Within PBEsol, Fe substituting for Rh in MgZrRuRh [F-43m] (1 in 8) is found to have a density of states within about 0.4 eV of the Fermi level of 0.642 states/eV per atom, a spin polarisation near the Fermi level of -16.24 % and a largest spin moment on one atom of 1.803 μB.

The neutral tellurium self-interstitial in KInTe2 [I4/mcm] (relative to the pure elements, supercell of 32 atoms) was studied in LDA (remark: doubtful: it includes the strain energy of another functional's geometry), where its formation energy equals 0.7 eV.